First-principles data

single P atom adsorbed on Pt(100) | r2SCAN+rVV10 | nearest-neighbour distance to Pt at the preferred adsorption site: 2.30 Å | z_ad − z_top(clean) at the lowest-energy site: 1.23 Å | Bader charge at the lowest-energy site: 0.42 e | Hirshfeld spin moment (absolute value) of the adsorbed atom at its global-minimum adsorption site: 0.00 μ_B